First-principles data

intermetallic CrRuGa (P3m1) | r2SCAN | V/N 13.7 Å^3/atom
magnesium lanthanum cobalt carbide (MgLa2CoC) (P4/mmm) | HSE06 | formation enthalpy 0.00 eV per atom
cadmium silicon phosphide (I-42d) | PBEsol | V/N 20.9 Å^3/atom
zirconium silicon telluride, 2D form, +1% uniaxial strain along a shortest lattice vector | r2SCAN | average nearest-neighbor distance 2.792 Å | z_max − z_min of the atomic positions 7.054 Å | shortest Si nearest-neighbour distance 2.607 Å | longest Si–neighbour distance in the first coordination sphere 2.824 Å | lateral strain ε_lat (in-plane) -0.149 %